First-principles data

When Magnéli phase O11V6 is calculated with r²SCAN+rVV10, with independent particles, the film extinction coefficient at 193 nm is 1.22 and the n_film(193 nm) is 2.15.
We ran HSE06 on AlBiCdTe (Pca21) and found that its calculated E_gap is 0.8 eV.
When Sc2TeO6 (P321) is calculated with an optimally tuned hybrid with spin-orbit coupling, the calculated E_gap is 5.8 eV.
When MnO4Ta (P-1) is calculated with r²SCAN+U, the ΔEf is -2.7 eV atom⁻¹.
When Bi2ZnZr6 (P-62m) is calculated with r2SCAN, the ħω_p (r²SCAN) is 2.57 eV, the ρ(300 K) for 8 nm × 8 nm wire from r2SCAN is 29.1 μΩ cm, the Ziman resistivity ρe-ph at T = 77 K (r²SCAN) is 7.31 μΩ cm, the Drude relaxation time at 300 K (r2SCAN) is 17.1 fs, the phonon-limited (1/ρ)(dρ/dT) at T = 300 K is 0.357 % per K and the resistivity anisotropy ρ_max/ρ_min (r2SCAN) is 4.31.
We ran r2SCAN on a (211) slab of AuCu3-type In3Sc and found that its E_surf is 0.8 J m⁻².
We ran r2SCAN on BGd3O9W (P63) and found that its atomic volume is 12 Å³/atom.
When a (001) slab of Ca8N5 (C2/m) is calculated with r2SCAN, the E_vac − EF is 3.1 eV.
When Cu6NbSe8Ta (F-43m) is calculated with r2SCAN, the net spin moment is 0.0 μB/atom.
When La3N11Si6 (P4bm) is calculated with r2SCAN, the G is 104 GPa and the Young's modulus is 258 GPa.
We ran optB86b-vdW on 1T-palladium disulfide and found that its ΔEf is -0.3 eV atom⁻¹. Experiment gives PdS2 (Pbca) a formation enthalpy of -81.2 kJ/mol (298 K).
We ran HSEsol on Cu3TaTe2S2 (Cmm2) (remark: without LO-TO splitting) and found that its highest-frequency Γ mode without LO–TO splitting is 423 1/cm.
We ran r2SCAN on Hf2ZnN (Cmcm) and found that its net spin moment is 0.0 μB/atom.
When Ca2P2Se6 (P21/c) is calculated with r²SCAN+rVV10, the G is 20 GPa and the Young's modulus is 50 GPa.
We ran r2SCAN on N4Sc3Ta (Cmmm) and found that its atomic volume is 11 Å³/atom.
We ran HSE06+D3 on Sr3ZnPtO6 (R-3c) and found that its net spin moment is 0.0 μB/atom.